First-principles data

Crystal; Symmetry; Theory; DOS(E_F) [per eV per atom]
CrPdP; P6̄2m; r2SCAN; 0.19
La5PtAg2; Pbam; r2SCAN; 1.12
Sc2Re3Si4; P41212; r2SCAN; 0.25
LaNiPtSn₂; P2₁/m; r2SCAN; 0.54
Zr₂TiNiPd₃As₄; Pm; r2SCAN; 0.18
Hf₂Se₃; C2/c; r2SCAN; 0.41
Ga₁₃Sn₃; Amm2; r2SCAN; 0.39
Ca₂Ni₃AgSb₄; P4̄m2; r2SCAN; 0.37